DFT results

## titanium monoxide(10-10) surface (P-62m, hexagonal), 11.4 Å thick film
LDA results
work function φ: 3.9 eV
experiment: TiO (phase not stated): work function = 4.7 eV (photoemission spectroscopy)

## γ-indium sulfide (P-3m1, trigonal), 2D sheet, thickness 1 layer
PBE+D3(BJ) results
conduction band minimum below the vacuum level: 5.8 eV

## SnPbZrTiO6 (Pmm2)
SevenNet-l3i5 (machine-learned potential) results
remark: doubtful: the cell and its end members may not have kept one structure
enthalpy of mixing ΔH_mix from the P4mm end members Pb2ZrTiO6 and Sn2ZrTiO6: -5.152 meV/atom

## ordered PbSe0.8Te0.2 (C2/m, monoclinic), neutral Se-on-Pb antisite defect (Se_Pb) (site 1 of 3), vs. pure elements, 30 atoms/cell
LDA results
formation enthalpy: 2.0 eV